DFT results

Within HSE06+D3(BJ), Mo on Si's site near the interface of amorphous SiO2 on monolayer MoS2 (3.1 Å into the amorphous SiO2 from interface 2, at a site bonded to 4 O) (remark: one site in one model; the defect moves or rebonds away from this site; this method missed its lab check) is found to have an isotropic HFCC (95Mo) of the atom with the largest spin population, charge state -1 of 131.0 MHz.